DFT results

r2SCAN+rVV10 gives the etch step (*O)3SiF + CF4(g) → (*O)2SiF2 + *OCF3 (CF4 breaking the Si-O back bond) on amorphous SiO2 with 4.1 F per nm² (at the Si that starts bonded to F at 1.56, O at 1.61, O at 1.62 and O at 1.64 Å, whose 1.64 Å bond breaks, 1.45 nm² cell) (remark: not checked against measurements; one patch of a glass that a learned potential made; one site of one small amorphous model; the surface is metastable, as it has a lower form) an E_ads = E(surface + reactant) − E(surface) − E(reactant) of -0.33 eV and a reaction energy from separated reactants to product of -1.40 eV.